First-principles data

Within r²SCAN, cubic BaTiO3 (space group Pm-3m) is found to have a mean electronic permittivity of 6.04. In experiments on BaTiO3 (P4mm), the electronic permittivity is 5.76 (square of refractive index). Within r²SCAN, δ′-SrSiO3 (space group P21/c) is found to have a vibrational free energy (50 K) of 80 meV/atom, a vibrational free energy (100 K) of 79 meV/atom, a vibrational free energy (200 K) of 69 meV/atom, a vibrational free energy (298 K) of 53 meV/atom, a vibrational free energy (600 K) of -30 meV/atom and a vibrational free energy (1000 K) of -193 meV/atom. Sr₃Fe₂O₄Cl₂ (space group I4/mmm) (calculated at 300 K) was studied in r2SCAN+U, where its lattice thermal conductivity within one 100 nm grain (a) equals 3.9 W/(m K), its lattice thermal conductivity within one 100 nm grain (b) equals 3.9 W/(m K) and its lattice thermal conductivity within one 100 nm grain (c) equals 0.94 W/(m K). Within PBEsol + spin-orbit coupling, SrPtSb (space group P6̄m2) is found to have a plasma energy of 4.7 eV, a root mean square Fermi speed of 0.67 ×10⁶ m/s, a states of both spins at Fermi level of 0.49 per eV per atom, an electron phonon coupling lambda of 0.54, a transport electron phonon coupling of 0.52 and a phonon energy below which half of the transport coupling lies of 6.9 meV. InGaAlSb₃ (space group Imm2) was studied in r2SCAN+rVV10, where its rms displacement at 298 K (In, a) equals 0.119 Å, its rms displacement at 298 K (In, b) equals 0.119 Å, its rms displacement at 298 K (In, c) equals 0.117 Å, its rms displacement at 298 K (Ga, a) equals 0.112 Å, its rms displacement at 298 K (Ga, b) equals 0.109 Å and its rms displacement at 298 K (Ga, c) equals 0.115 Å. Zr₂TiS₆ (space group C2/m) (calculated at 300 K) was studied in r2SCAN+rVV10, where its cubic forces at classical thermal displacements percent of harmonic equals 18, its four phonon percent of heat carrying phonons scattering equals 16 and its tunnelling percent of conductivity equals 7. Within r2SCAN+U, Ni₂PdF₈ (space group C2/m) (calculated at 600 K) is found to have a frequency below which heat is carried (50%) of 54 cm-1 and a frequency below which heat is carried (90%) of 157 cm-1. CuGaTeS (space group I212121) was studied in r²SCAN, where its elastic constant (C44) equals 42.3 GPa, its elastic constant (C55) equals 40.1 GPa and its elastic constant (C66) equals 45.7 GPa.